When C (Fd-3m) (at 16 GPa) is calculated with GW (G0W0 from PBE), the calculated band gap is 5.58 eV. Experimentally, C (diamond, Fd-3m) at ambient pressure has a band gap of 5.48 eV (0 K).